* Ta3Ti2Tl3 (space group Amm2): optB88-vdW (remark: doubtful: it includes the strain energy of another functional's geometry) enthalpy of mixing ΔH<sub>mix</sub> from the Cmmm end members Ti<sub>5</sub>Tl<sub>3</sub> and Ta<sub>5</sub>Tl<sub>3</sub> 29.05 meV per atom